Calculated properties

In the lab, unstrained MnS2 (Pa-3) shows an ordered moment of 5 μB (for Mn, 4.2 K). At the AM05 level, orthorhombic manganese disulfide [Pnnm, no. 58] (under uniaxial strain of +1.5% in the [100] direction) shows a highest spin magnetic moment among all atomic sites of 1.086 μB, a total energy per atom referenced to zero strain of 2.253 meV atom⁻¹ and a tension-positive uniaxial stress of 3.778 GPa.

At the PBE+U level, SrCaMn4O8 [Immm] shows a highest spin magnetic moment among all atomic sites of 3.740 μB.